First-principles data

crystal; case; functional; remark; oxygen-17 quadrupolar coupling C_Q [MHz]
a-InGaZnO₄; "O atom (bonded to 2 In and 2 Zn; 2.98 Å from the defect) at interstitial H (charge -1; as H on metal; nearest metals In at 1.9 Å, Zn at 2.1 Å, Ga at 2.1 Å, Zn at 2.3 Å and In at 3.1 Å)"; HSE06 on r2SCAN geometries; "such values missed their lab check; a learned potential made the glass; usually not the lowest form at this charge"; 1.99